DFT results

monoclinic zirconium(IV) oxide [#14], substitutional calcium on the zirconium site neighboring substitutional fluorine on the oxygen site, charge -1, on the O site with 3 Zr at 2.05 to 2.16 Å, atom: Ca with 6 O at 2.20 to 2.39 Å and 1 F at 2.24 Å, part of the defect | HSE06 ΔSCF on r2SCAN geometries (remark: such values missed their lab check, which had only other elements) | Ca 2p binding energy minus that of calcium substituting for zirconium in charge state -2: 0.47 eV